First-principles data

compound & space group & functional & energy of formation [eV/atom] \\
\hline
YMg$_4$Al$_2$ & Cmmm & r2SCAN & -0.14 \\